Q: What does r2SCAN-D4//ωB97X-D3(BJ) give for the gas-phase reaction HfI4 + Si(OH)(CH3)(OSiH3)2 → Hf(OSi(CH3)(OSiH3)2)I3 + HI (second reactant: a molecular model of a silanol beside a methyl; surface modeled: a low-k organosilicate) (remark: not checked against measurements)?
A: The reaction enthalpy at 298 K is -35.3 kJ/mol.

Q: What does ωB97M-V//r2SCAN+rVV10 give for the reaction O-H* + Ru(EtCp)2 → O-Ru(EtCp)* + EtCpH (Ru(EtCp)2 = bis(ethylcyclopentadienyl)ruthenium) at a full inhibitor layer of trimethoxy(propyl)silane (bound by Si(nPr)(OMe)3 + H* → SiC5H13O2* + CH4O; 2.5 per nm²), less one molecule per cell, on a-HfO2 (6.7 OH/nm²) (in-plane cell area 1.19 nm²) (remark: not checked against measurements; a surface atom is drawn up, over an unknown barrier; one patch of a glass that a learned potential made)?
A: The reaction energy (from the separated reactants to the adsorbed products) is 1.91 eV.

Task: estimate the r2SCAN ΔSCF on r2SCAN+rVV10 geometries result for a surface Ga atom (bonded to 3 O, and to Cl of the adsorbate; 1.2 Å below the adsorbate-free surface's top heavy atom) beside reacted SiHCl3 (split into Cl2HSi (on O) and Cl (on Ga)) on a-InGaZnO4 (6.9 OH/nm²) (coverage = 0.86/nm2) (remark: its lab check passed, but had no case like this; one small patch, and a learned potential made the glass; the surface is metastable, as it has a lower form; its calibration, in a metal, may not carry over; other products may be lower).
Answer: core-level Ga 2p3/2 binding energy (from the vacuum level of the adsorbate-free surface, calibrated to one measured line) 1122.49 eV

Task: estimate the r2SCAN + spin-orbit coupling result for ThCr2Si2-type BaRh2As2 (r²SCAN geometry).
Answer: ballistic conductance per area (across the (001) plane) 0.425 ×10¹⁵ S/m², ballistic conductance per area (across the (100) plane) 0.509 ×10¹⁵ S/m², ballistic conductance per area (across the (110) plane) 0.536 ×10¹⁵ S/m², ballistic conductance per area (across the (101) plane) 0.511 ×10¹⁵ S/m² and ballistic conductance per area (across the (111) plane) 0.535 ×10¹⁵ S/m²